Compound & System & Functional & Remark & Transition level above valence band of amorphous InGaZnO4 (+3/+2) [eV] & Transition level above valence band of amorphous InGaZnO4 (+2/0) [eV] \\
\hline
N_O+H near the a-SiO$_2$/a-InGaZnO$_4$ interface (model 2) & distance from interface 1 into the amorphous SiO$_2$: 1.8 Å & HISS & one site in one model; the passivant doesn't stay bonded at the defect; the same calculation in HSE06 missed its lab check & 1.07 & 1.25 \\